Relaxed structures from a DFT study of the Pt vacancy on Si-terminated I4/mmm Pt2Si(110)

They can include metastable forms and reference structures, such as a clean host or a free molecule. Learned potentials proposed many of the starting structures, and made any amorphous part.

A slab (Pt47Si32), relaxed in r2SCAN with the first 32 atoms held:
79
Lattice="3.2715 -12.2163 0 8.7018 8.1442 0 0 0 23" pbc="T T F"
Si 1.636 -6.108 6.5
Si 5.717 -6.108 6.5
Si 1.906 -2.036 6.5
Si 5.987 -2.036 6.5
Si 10.068 -2.036 6.5
Si 2.175 2.036 6.5
Si 6.256 2.036 6.5
Si 6.526 6.108 6.5
Pt 3.406 -10.18 7.894
Pt 5.582 -8.144 7.894
Pt 3.676 -6.108 7.894
Pt 7.757 -6.108 7.894
Pt 1.771 -4.072 7.894
Pt 5.852 -4.072 7.894
Pt 9.933 -4.072 7.894
Pt 3.946 -2.036 7.894
Pt 8.027 -2.036 7.894
Pt 2.041 0 7.894
Pt 6.122 0 7.894
Pt 10.203 0 7.894
Pt 4.216 2.036 7.894
Pt 8.297 2.036 7.894
Pt 6.391 4.072 7.894
Pt 8.567 6.108 7.894
Si 3.541 -8.144 9.289
Si 3.811 -4.072 9.289
Si 7.892 -4.072 9.289
Si 0 0 9.289
Si 4.081 0 9.289
Si 8.162 0 9.289
Si 4.351 4.072 9.289
Si 8.432 4.072 9.289
Pt 5.583 -8.139 10.722
Pt 3.687 -6.098 10.716
Pt 7.771 -6.107 10.727
Pt 1.754 -4.101 10.744
Pt 5.85 -4.058 10.723
Pt 9.936 -4.075 10.697
Pt 3.938 -2.027 10.732
Pt 7.998 -2.035 10.735
Pt 6.132 0.024 10.724
Pt 4.24 2.041 10.735
Pt 8.31 2.028 10.737
Pt 6.391 4.044 10.739
Pt 3.403 -10.18 10.802
Pt 2.031 0 10.787
Pt 10.221 0.026 10.807
Pt 8.543 6.091 10.781
Si 5.742 -6.104 12.12
Si 1.891 -2.047 12.091
Si 10.018 -2.026 12.073
Si 2.203 2.052 12.087
Si 1.669 -6.158 12.238
Si 5.915 -1.978 12.168
Si 6.344 2.013 12.234
Si 6.535 6.071 12.164
Pt 9.602 -4.135 13.444
Pt 5.684 -8.121 13.59
Pt 3.749 -6.126 13.556
Pt 7.709 -6.139 13.603
Pt 1.907 -4.084 13.575
Pt 5.821 -4.096 13.553
Pt 3.918 -2.07 13.596
Pt 7.822 -2.061 13.591
Pt 6.024 0.032 13.615
Pt 8.404 2.135 13.607
Pt 4.305 2.172 13.562
Pt 6.443 4.14 13.598
Si 8.729 -0.033 14.267
Pt 1.537 1.414 14.3
Si 3.526 -8.256 14.426
Pt 10.596 -1.642 14.389
Pt 1.271 -1.475 14.385
Si 3.58 0.087 14.374
Si 8.53 4.722 14.395
Si 11.6 -3.993 14.473
Si 3.875 -4.121 14.931
Si 7.733 -4.109 14.962
Si 4.437 4.114 14.961

A slab (Pt47Si32), relaxed in r2SCAN with the first 32 atoms held:
79
Lattice="3.2715 -12.2163 0 8.7018 8.1442 0 0 0 23" pbc="T T F"
Si 1.636 -6.108 6.5
Si 5.717 -6.108 6.5
Si 1.906 -2.036 6.5
Si 5.987 -2.036 6.5
Si 10.068 -2.036 6.5
Si 2.175 2.036 6.5
Si 6.256 2.036 6.5
Si 6.526 6.108 6.5
Pt 3.406 -10.18 7.894
Pt 5.582 -8.144 7.894
Pt 3.676 -6.108 7.894
Pt 7.757 -6.108 7.894
Pt 1.771 -4.072 7.894
Pt 5.852 -4.072 7.894
Pt 9.933 -4.072 7.894
Pt 3.946 -2.036 7.894
Pt 8.027 -2.036 7.894
Pt 2.041 0 7.894
Pt 6.122 0 7.894
Pt 10.203 0 7.894
Pt 4.216 2.036 7.894
Pt 8.297 2.036 7.894
Pt 6.391 4.072 7.894
Pt 8.567 6.108 7.894
Si 3.541 -8.144 9.289
Si 3.811 -4.072 9.289
Si 7.892 -4.072 9.289
Si 0 0 9.289
Si 4.081 0 9.289
Si 8.162 0 9.289
Si 4.351 4.072 9.289
Si 8.432 4.072 9.289
Pt 5.574 -8.143 10.709
Pt 3.683 -6.091 10.716
Pt 7.77 -6.094 10.714
Pt 5.848 -4.05 10.734
Pt 7.996 -2.046 10.713
Pt 6.12 -0.001 10.705
Pt 4.227 2.033 10.725
Pt 8.315 2.032 10.725
Pt 6.4 4.054 10.72
Pt 3.384 -10.189 10.793
Pt 1.757 -4.089 10.759
Pt 9.942 -4.069 10.795
Pt 3.946 -2.024 10.753
Pt 2.035 0.002 10.774
Pt 10.222 0.043 10.815
Pt 8.552 6.106 10.789
Si 5.446 -10.178 12.08
Si 5.728 -6.096 12.113
Si 1.904 -2.032 12.107
Si 10.013 -2.004 12.083
Si 6.511 6.087 12.107
Si 5.97 -1.985 12.211
Si 6.308 1.972 12.173
Si 1.679 -6.12 12.263
Pt 3.769 -6.026 13.546
Pt 7.987 -2.183 13.55
Pt 4.239 1.962 13.549
Pt 6.291 3.978 13.538
Pt 5.616 -8.175 13.55
Pt 7.67 -6.301 13.552
Pt 5.947 -4.094 13.591
Pt 1.874 -3.99 13.625
Pt 3.99 -2.01 13.61
Pt 6.259 0.034 13.592
Pt 8.385 2.183 13.569
Pt 4.581 -10.68 14.296
Pt 1.111 -1.301 14.268
Si 3.168 0.039 14.32
Si 8.64 -0.002 14.27
Pt 10.535 -1.507 14.385
Si 8.433 4.547 14.45
Si 3.489 -8.127 14.475
Pt 10.253 -5.68 14.465
Si 8.272 -4.249 14.497
Si 11.335 -3.718 14.63
Si 3.94 -4.047 14.882
Si 4.322 3.92 14.943

A slab (Pt47Si32), relaxed in r2SCAN with the first 32 atoms held:
79
Lattice="3.2715 -12.2163 0 8.7018 8.1442 0 0 0 23" pbc="T T F"
Si 1.636 -6.108 6.5
Si 5.717 -6.108 6.5
Si 1.906 -2.036 6.5
Si 5.987 -2.036 6.5
Si 10.068 -2.036 6.5
Si 2.175 2.036 6.5
Si 6.256 2.036 6.5
Si 6.526 6.108 6.5
Pt 3.406 -10.18 7.894
Pt 5.582 -8.144 7.894
Pt 3.676 -6.108 7.894
Pt 7.757 -6.108 7.894
Pt 1.771 -4.072 7.894
Pt 5.852 -4.072 7.894
Pt 9.933 -4.072 7.894
Pt 3.946 -2.036 7.894
Pt 8.027 -2.036 7.894
Pt 2.041 0 7.894
Pt 6.122 0 7.894
Pt 10.203 0 7.894
Pt 4.216 2.036 7.894
Pt 8.297 2.036 7.894
Pt 6.391 4.072 7.894
Pt 8.567 6.108 7.894
Si 3.541 -8.144 9.289
Si 3.811 -4.072 9.289
Si 7.892 -4.072 9.289
Si 0 0 9.289
Si 4.081 0 9.289
Si 8.162 0 9.289
Si 4.351 4.072 9.289
Si 8.432 4.072 9.289
Pt 5.585 -8.143 10.717
Pt 3.67 -6.112 10.717
Pt 7.757 -6.108 10.739
Pt 1.771 -4.072 10.732
Pt 5.856 -4.071 10.74
Pt 9.93 -4.073 10.717
Pt 3.954 -2.04 10.738
Pt 8.033 -2.033 10.745
Pt 2.042 -0.009 10.715
Pt 6.122 0 10.744
Pt 10.201 0.009 10.715
Pt 4.211 2.033 10.745
Pt 8.289 2.04 10.738
Pt 6.387 4.071 10.74
Pt 8.574 6.112 10.717
Pt 3.407 -10.18 10.909
Si 5.697 -6.099 12.145
Si 6.547 6.099 12.145
Si 1.916 -2.058 12.153
Si 5.994 -2.045 12.162
Si 10.045 -2.023 12.195
Si 2.198 2.023 12.195
Si 6.25 2.045 12.162
Si 10.327 2.058 12.153
Pt 2.098 -0.045 13.521
Pt 10.145 0.045 13.521
Pt 5.622 -8.125 13.553
Pt 3.657 -6.172 13.563
Pt 7.757 -6.108 13.576
Pt 1.771 -4.072 13.579
Pt 5.865 -4.109 13.589
Pt 9.893 -4.091 13.553
Pt 3.984 -2.094 13.586
Pt 8.006 -2.035 13.613
Pt 6.122 0 13.59
Pt 4.238 2.035 13.613
Pt 8.259 2.094 13.586
Pt 6.378 4.109 13.589
Pt 8.587 6.172 13.564
Si 3.311 -11.379 14.04
Si 3.502 -8.982 14.04
Si 7.619 -8.132 14.845
Si 3.815 -4.169 14.782
Si 7.896 -4.084 14.845
Si 4.08 -0.037 14.808
Si 8.164 0.037 14.808
Si 8.428 4.169 14.782

A slab (Pt47Si32), relaxed in r2SCAN with the first 32 atoms held:
79
Lattice="3.2715 -12.2163 0 8.7018 8.1442 0 0 0 23" pbc="T T F"
Si 1.636 -6.108 6.5
Si 5.717 -6.108 6.5
Si 1.906 -2.036 6.5
Si 5.987 -2.036 6.5
Si 10.068 -2.036 6.5
Si 2.175 2.036 6.5
Si 6.256 2.036 6.5
Si 6.526 6.108 6.5
Pt 3.406 -10.18 7.894
Pt 5.582 -8.144 7.894
Pt 3.676 -6.108 7.894
Pt 7.757 -6.108 7.894
Pt 1.771 -4.072 7.894
Pt 5.852 -4.072 7.894
Pt 9.933 -4.072 7.894
Pt 3.946 -2.036 7.894
Pt 8.027 -2.036 7.894
Pt 2.041 0 7.894
Pt 6.122 0 7.894
Pt 10.203 0 7.894
Pt 4.216 2.036 7.894
Pt 8.297 2.036 7.894
Pt 6.391 4.072 7.894
Pt 8.567 6.108 7.894
Si 3.541 -8.144 9.289
Si 3.811 -4.072 9.289
Si 7.892 -4.072 9.289
Si 0 0 9.289
Si 4.081 0 9.289
Si 8.162 0 9.289
Si 4.351 4.072 9.289
Si 8.432 4.072 9.289
Pt 5.582 -8.134 10.725
Pt 3.672 -6.104 10.727
Pt 7.757 -6.108 10.735
Pt 1.771 -4.072 10.745
Pt 5.859 -4.061 10.739
Pt 9.932 -4.083 10.725
Pt 3.953 -2.031 10.741
Pt 2.036 0.003 10.733
Pt 6.122 0 10.741
Pt 10.207 -0.003 10.733
Pt 8.29 2.031 10.741
Pt 6.384 4.061 10.739
Pt 8.571 6.104 10.727
Pt 3.406 -10.18 10.799
Pt 8.048 -2.03 10.752
Pt 4.195 2.03 10.752
Si 5.723 -6.088 12.14
Si 6.519 6.088 12.14
Si 5.404 -10.15 12.194
Si 10.111 -2.066 12.194
Si 1.92 -2.032 12.158
Si 6 -2.032 12.159
Si 6.242 2.032 12.159
Si 10.322 2.032 12.158
Pt 2.063 0.047 13.531
Pt 10.18 -0.047 13.531
Pt 5.626 -8.119 13.553
Pt 3.675 -6.114 13.556
Pt 7.757 -6.108 13.592
Pt 1.77 -4.072 13.591
Pt 5.865 -4.076 13.591
Pt 9.887 -4.097 13.553
Pt 3.967 -2.043 13.587
Pt 8.018 -2.046 13.607
Pt 6.121 0 13.599
Pt 4.224 2.046 13.607
Pt 8.275 2.043 13.587
Pt 6.378 4.076 13.592
Pt 8.567 6.113 13.557
Si 3.27 -12.055 14.528
Si 3.541 -8.305 14.528
Si 3.816 -4.088 14.819
Si 4.072 -0.004 14.833
Si 8.17 0.004 14.833
Si 8.426 4.088 14.82
Si 7.881 -4.079 14.867
Si 4.361 4.079 14.867

A slab (Pt89Si60), relaxed in r2SCAN with the first 60 atoms held:
149
Lattice="5.1604 16.2884 0 -11.4336 12.2163 0 0 0 23" pbc="T T F"
Si -1.906 2.036 6.5
Si -5.717 6.108 6.5
Si -1.636 6.108 6.5
Si -9.528 10.18 6.5
Si -5.447 10.18 6.5
Si -1.366 10.18 6.5
Si 2.715 10.18 6.5
Si -9.258 14.252 6.5
Si -5.177 14.252 6.5
Si -1.096 14.252 6.5
Si 2.985 14.252 6.5
Si -8.988 18.325 6.5
Si -4.907 18.325 6.5
Si -0.826 18.325 6.5
Si -4.637 22.397 6.5
Pt 0.135 2.036 7.894
Pt -1.771 4.072 7.894
Pt -3.676 6.108 7.894
Pt 0.405 6.108 7.894
Pt -5.582 8.144 7.894
Pt -1.501 8.144 7.894
Pt 2.58 8.144 7.894
Pt -7.487 10.18 7.894
Pt -3.406 10.18 7.894
Pt 0.675 10.18 7.894
Pt -9.393 12.216 7.894
Pt -5.312 12.216 7.894
Pt -1.231 12.216 7.894
Pt 2.85 12.216 7.894
Pt -7.218 14.252 7.894
Pt -3.137 14.252 7.894
Pt 0.945 14.252 7.894
Pt -9.123 16.288 7.894
Pt -5.042 16.288 7.894
Pt -0.961 16.288 7.894
Pt 3.12 16.288 7.894
Pt -6.948 18.325 7.894
Pt -2.867 18.325 7.894
Pt 1.214 18.325 7.894
Pt -4.772 20.36 7.894
Pt -0.691 20.36 7.894
Pt -6.678 22.397 7.894
Pt -2.597 22.397 7.894
Pt -4.503 24.433 7.894
Pt -6.408 26.469 7.894
Si 0 0 9.289
Si -3.811 4.072 9.289
Si 0.27 4.072 9.289
Si -7.622 8.144 9.289
Si -3.541 8.144 9.289
Si 0.54 8.144 9.289
Si -7.353 12.216 9.289
Si -3.272 12.216 9.289
Si 0.81 12.216 9.289
Si -7.083 16.288 9.289
Si -3.002 16.288 9.289
Si 1.079 16.288 9.289
Si -6.813 20.36 9.289
Si -2.732 20.36 9.289
Si -6.543 24.433 9.289
Pt 0.124 2.029 10.737
Pt -1.778 4.061 10.737
Pt -3.687 6.107 10.725
Pt 0.397 6.102 10.742
Pt -1.506 8.13 10.736
Pt 2.578 8.14 10.748
Pt -3.393 10.18 10.729
Pt 0.686 10.181 10.741
Pt -9.395 12.206 10.725
Pt -5.311 12.23 10.729
Pt -1.224 12.219 10.741
Pt 2.858 12.226 10.742
Pt -7.231 14.249 10.736
Pt -3.134 14.259 10.741
Pt 0.953 14.256 10.74
Pt -9.13 16.282 10.742
Pt -5.041 16.3 10.741
Pt -0.957 16.297 10.74
Pt 3.119 16.282 10.743
Pt -6.952 18.322 10.748
Pt -2.857 18.332 10.742
Pt 1.207 18.324 10.743
Pt -4.78 20.347 10.733
Pt -6.692 22.39 10.733
Pt -2.608 22.39 10.717
Pt -4.51 24.422 10.717
Pt -5.592 8.135 10.806
Pt -7.498 10.17 10.806
Pt -0.687 20.377 10.752
Pt -6.391 26.472 10.752
Si -5.43 10.196 12.102
Si -1.076 14.271 12.136
Si -4.671 22.365 12.122
Si -5.748 6.145 12.194
Si -1.668 6.087 12.161
Si -9.493 10.148 12.194
Si -1.31 10.168 12.16
Si 2.72 10.19 12.161
Si -9.281 14.222 12.161
Si -5.186 14.309 12.16
Si 3.001 14.254 12.157
Si -8.997 18.317 12.169
Si -4.897 18.328 12.161
Si -0.824 18.341 12.158
Si 3.229 18.3 12.155
Pt -3.754 6.092 13.544
Pt -9.413 12.14 13.544
Pt -2.629 22.367 13.544
Pt -4.534 24.403 13.544
Pt 0.092 1.992 13.574
Pt -1.818 4.032 13.574
Pt 0.365 6.086 13.572
Pt -1.617 8.111 13.584
Pt 2.581 8.148 13.598
Pt 0.703 10.205 13.593
Pt -3.282 10.333 13.557
Pt 2.89 12.241 13.603
Pt -5.151 12.33 13.557
Pt -1.164 12.271 13.6
Pt -7.257 14.139 13.584
Pt -3.077 14.315 13.6
Pt 0.957 14.258 13.6
Pt -9.148 16.25 13.572
Pt -5.015 16.315 13.593
Pt -0.954 16.3 13.6
Pt 3.101 16.264 13.614
Pt -6.944 18.325 13.598
Pt 1.189 18.306 13.614
Pt -2.84 18.362 13.604
Pt -4.771 20.356 13.598
Pt -0.705 20.366 13.613
Pt -6.682 22.398 13.598
Pt -6.404 26.455 13.613
Si -7.552 8.21 14.405
Si -4.008 8.224 14.374
Si -7.304 11.745 14.375
Pt -5.915 9.742 14.453
Si 0.459 8.145 14.742
Si -7.087 16.208 14.742
Si 0.231 4.035 14.798
Si -6.818 20.356 14.844
Si 0.861 12.225 14.867
Si -3.165 12.315 14.936
Si -2.99 16.339 14.867
Si 1.072 16.281 14.879
Si -2.74 20.383 14.891
Si 1.332 20.371 14.853
Si -6.521 24.424 14.891
Si -6.263 28.488 14.853

A slab (Pt89Si60), relaxed in r2SCAN with the first 60 atoms held:
149
Lattice="5.1604 16.2884 0 -11.4336 12.2163 0 0 0 23" pbc="T T F"
Si -1.906 2.036 6.5
Si -5.717 6.108 6.5
Si -1.636 6.108 6.5
Si -9.528 10.18 6.5
Si -5.447 10.18 6.5
Si -1.366 10.18 6.5
Si 2.715 10.18 6.5
Si -9.258 14.252 6.5
Si -5.177 14.252 6.5
Si -1.096 14.252 6.5
Si 2.985 14.252 6.5
Si -8.988 18.325 6.5
Si -4.907 18.325 6.5
Si -0.826 18.325 6.5
Si -4.637 22.397 6.5
Pt 0.135 2.036 7.894
Pt -1.771 4.072 7.894
Pt -3.676 6.108 7.894
Pt 0.405 6.108 7.894
Pt -5.582 8.144 7.894
Pt -1.501 8.144 7.894
Pt 2.58 8.144 7.894
Pt -7.487 10.18 7.894
Pt -3.406 10.18 7.894
Pt 0.675 10.18 7.894
Pt -9.393 12.216 7.894
Pt -5.312 12.216 7.894
Pt -1.231 12.216 7.894
Pt 2.85 12.216 7.894
Pt -7.218 14.252 7.894
Pt -3.137 14.252 7.894
Pt 0.945 14.252 7.894
Pt -9.123 16.288 7.894
Pt -5.042 16.288 7.894
Pt -0.961 16.288 7.894
Pt 3.12 16.288 7.894
Pt -6.948 18.325 7.894
Pt -2.867 18.325 7.894
Pt 1.214 18.325 7.894
Pt -4.772 20.36 7.894
Pt -0.691 20.36 7.894
Pt -6.678 22.397 7.894
Pt -2.597 22.397 7.894
Pt -4.503 24.433 7.894
Pt -6.408 26.469 7.894
Si 0 0 9.289
Si -3.811 4.072 9.289
Si 0.27 4.072 9.289
Si -7.622 8.144 9.289
Si -3.541 8.144 9.289
Si 0.54 8.144 9.289
Si -7.353 12.216 9.289
Si -3.272 12.216 9.289
Si 0.81 12.216 9.289
Si -7.083 16.288 9.289
Si -3.002 16.288 9.289
Si 1.079 16.288 9.289
Si -6.813 20.36 9.289
Si -2.732 20.36 9.289
Si -6.543 24.433 9.289
Pt 0.148 2.037 10.733
Pt -1.771 4.072 10.739
Pt -3.689 6.108 10.733
Pt 0.389 6.095 10.748
Pt -1.505 8.137 10.733
Pt 2.562 8.126 10.747
Pt -3.397 10.182 10.725
Pt 0.67 10.176 10.741
Pt -5.301 12.241 10.731
Pt -1.223 12.221 10.742
Pt 2.842 12.211 10.742
Pt -7.198 14.264 10.725
Pt -3.105 14.271 10.731
Pt 0.949 14.257 10.741
Pt -5.031 16.312 10.732
Pt -0.943 16.306 10.747
Pt 3.124 16.295 10.733
Pt -6.958 18.322 10.745
Pt -2.856 18.327 10.745
Pt 1.23 18.337 10.748
Pt -4.784 20.337 10.732
Pt -6.709 22.378 10.731
Pt -2.616 22.385 10.725
Pt -4.513 24.408 10.731
Pt -6.417 26.467 10.725
Pt -5.597 8.128 10.812
Pt -7.487 10.18 10.803
Pt -9.378 12.233 10.812
Pt -9.124 16.281 10.753
Pt -0.691 20.369 10.753
Si -5.428 10.209 12.091
Si 2.685 10.154 12.149
Si -5.112 14.331 12.132
Si -1.066 14.278 12.149
Si -4.702 22.318 12.132
Si -4.386 26.44 12.091
Si -1.872 2.026 12.169
Si -1.67 6.118 12.169
Si -1.34 10.18 12.159
Si -9.211 14.234 12.2
Si 2.959 14.253 12.159
Si -9.008 18.319 12.164
Si -4.907 18.325 12.15
Si -0.806 18.331 12.164
Si -0.603 22.415 12.2
Pt 0.218 1.996 13.558
Pt -1.771 4.072 13.57
Pt -3.759 6.147 13.558
Pt 0.37 6.109 13.595
Pt 2.541 8.131 13.62
Pt -1.608 8.15 13.594
Pt 0.654 10.19 13.611
Pt -3.317 10.335 13.559
Pt 2.809 12.16 13.605
Pt -1.189 12.272 13.605
Pt -5.153 12.36 13.569
Pt 0.965 14.243 13.611
Pt -7.149 14.319 13.551
Pt -3.068 14.324 13.608
Pt -9.099 16.305 13.616
Pt -5.001 16.344 13.62
Pt -0.921 16.302 13.62
Pt 3.227 16.282 13.594
Pt -6.965 18.322 13.608
Pt -2.85 18.327 13.608
Pt 1.249 18.324 13.595
Pt -4.813 20.305 13.62
Pt -0.715 20.344 13.616
Pt -6.746 22.326 13.607
Pt -2.665 22.331 13.551
Pt -4.66 24.29 13.569
Pt -6.497 26.314 13.559
Si -4.187 8.287 14.302
Si -10.787 12.074 14.301
Pt -6.074 9.765 14.378
Pt -8.9 10.596 14.377
Si -7.304 12.18 14.449
Si -2.509 24.47 14.449
Si 0.265 4.037 14.814
Si -3.807 4.107 14.814
Si 0.429 8.148 14.801
Si 1.19 16.285 14.801
Si 0.81 12.216 14.906
Si -7.056 16.296 14.892
Si -2.957 16.325 14.898
Si -6.857 20.325 14.898
Si -2.758 20.354 14.892
Si -3.179 12.319 14.959
Si -6.635 24.33 14.958

A slab (Pt89Si60), relaxed in r2SCAN with the first 60 atoms held:
149
Lattice="5.1604 16.2884 0 -11.4336 12.2163 0 0 0 23" pbc="T T F"
Si -1.906 2.036 6.5
Si -5.717 6.108 6.5
Si -1.636 6.108 6.5
Si -9.528 10.18 6.5
Si -5.447 10.18 6.5
Si -1.366 10.18 6.5
Si 2.715 10.18 6.5
Si -9.258 14.252 6.5
Si -5.177 14.252 6.5
Si -1.096 14.252 6.5
Si 2.985 14.252 6.5
Si -8.988 18.325 6.5
Si -4.907 18.325 6.5
Si -0.826 18.325 6.5
Si -4.637 22.397 6.5
Pt 0.135 2.036 7.894
Pt -1.771 4.072 7.894
Pt -3.676 6.108 7.894
Pt 0.405 6.108 7.894
Pt -5.582 8.144 7.894
Pt -1.501 8.144 7.894
Pt 2.58 8.144 7.894
Pt -7.487 10.18 7.894
Pt -3.406 10.18 7.894
Pt 0.675 10.18 7.894
Pt -9.393 12.216 7.894
Pt -5.312 12.216 7.894
Pt -1.231 12.216 7.894
Pt 2.85 12.216 7.894
Pt -7.218 14.252 7.894
Pt -3.137 14.252 7.894
Pt 0.945 14.252 7.894
Pt -9.123 16.288 7.894
Pt -5.042 16.288 7.894
Pt -0.961 16.288 7.894
Pt 3.12 16.288 7.894
Pt -6.948 18.325 7.894
Pt -2.867 18.325 7.894
Pt 1.214 18.325 7.894
Pt -4.772 20.36 7.894
Pt -0.691 20.36 7.894
Pt -6.678 22.397 7.894
Pt -2.597 22.397 7.894
Pt -4.503 24.433 7.894
Pt -6.408 26.469 7.894
Si 0 0 9.289
Si -3.811 4.072 9.289
Si 0.27 4.072 9.289
Si -7.622 8.144 9.289
Si -3.541 8.144 9.289
Si 0.54 8.144 9.289
Si -7.353 12.216 9.289
Si -3.272 12.216 9.289
Si 0.81 12.216 9.289
Si -7.083 16.288 9.289
Si -3.002 16.288 9.289
Si 1.079 16.288 9.289
Si -6.813 20.36 9.289
Si -2.732 20.36 9.289
Si -6.543 24.433 9.289
Pt 0.15 2.037 10.719
Pt -1.768 4.086 10.737
Pt -3.697 6.101 10.748
Pt 0.392 6.099 10.739
Pt -5.574 8.148 10.707
Pt -1.502 8.144 10.74
Pt 2.565 8.128 10.739
Pt -7.473 10.194 10.697
Pt -3.392 10.186 10.732
Pt 0.665 10.183 10.739
Pt -5.297 12.232 10.733
Pt 2.852 12.228 10.735
Pt -7.212 14.249 10.727
Pt -3.12 14.259 10.746
Pt 0.952 14.26 10.744
Pt -9.131 16.263 10.749
Pt -5.04 16.279 10.738
Pt -0.951 16.296 10.748
Pt 3.127 16.309 10.736
Pt -6.962 18.311 10.737
Pt -2.86 18.322 10.736
Pt 1.222 18.336 10.733
Pt -4.773 20.35 10.731
Pt -0.703 20.36 10.726
Pt -6.689 22.399 10.726
Pt -6.405 26.471 10.721
Pt -9.393 12.202 10.804
Pt -1.229 12.22 10.751
Pt -2.593 22.411 10.804
Pt -4.485 24.466 10.821
Si -1.87 2.08 12.142
Si -5.41 10.203 12.111
Si 2.661 10.171 12.143
Si -9.018 18.297 12.139
Si -4.912 18.279 12.14
Si -4.658 22.384 12.1
Si -1.656 6.128 12.154
Si -9.52 10.204 12.231
Si -1.374 10.178 12.163
Si -9.23 14.193 12.2
Si -5.157 14.255 12.154
Si -1.083 14.256 12.18
Si 3.004 14.277 12.167
Si -0.809 18.34 12.169
Si -0.599 22.404 12.187
Pt 0.2 2.123 13.533
Pt -5.546 8.135 13.521
Pt -7.45 10.147 13.469
Pt -0.692 20.407 13.549
Pt -6.381 26.415 13.532
Pt -1.765 4.137 13.598
Pt -3.69 6.125 13.599
Pt 0.389 6.111 13.604
Pt -1.536 8.14 13.607
Pt 2.506 8.087 13.6
Pt -3.429 10.178 13.593
Pt 0.65 10.17 13.597
Pt -5.376 12.213 13.607
Pt -1.255 12.207 13.608
Pt 2.915 12.198 13.587
Pt -3.148 14.25 13.599
Pt -7.201 14.289 13.571
Pt 0.993 14.266 13.573
Pt -9.116 16.293 13.615
Pt -5.036 16.304 13.599
Pt -0.922 16.316 13.587
Pt 3.252 16.37 13.579
Pt -7.016 18.26 13.598
Pt -2.85 18.393 13.591
Pt 1.276 18.374 13.555
Pt -4.95 20.222 13.567
Pt -6.811 22.221 13.554
Si -2.798 20.801 14.379
Pt -4.179 22.806 14.45
Si -6.087 24.32 14.374
Si -2.545 24.35 14.387
Si -11.225 12.32 14.676
Si -7.541 12.286 14.691
Si -3.822 4.094 14.832
Si -3.319 12.219 14.825
Si 0.857 12.228 14.775
Si -2.97 16.337 14.784
Si 1.181 16.324 14.751
Si 0.27 4.079 14.873
Si -3.581 8.149 14.878
Si 0.489 8.144 14.871
Si -7.074 16.259 14.903
Si -6.932 20.251 14.949
Pt -9.411 11.098 15.05
